DFT results

r²SCAN+rVV10 predicts that a free-standing (001) film of 6 cation layers cut from monoclinic (P21/c) HfO2 (2×1 cell, bare, doped with 1 Be for Hf and 1 O vacancy per 53 Å² cell, dopants in the middle layers) (remark: not checked against measurements; the doped film is only metastable) has an E_sol(Be) per Be, wurtzite BeO absorbed, monoclinic HfO2 expelled of 3.089 eV per Be and a magnitude of the dopant-induced change in the vacuum potential step across the slab of 0.97 eV.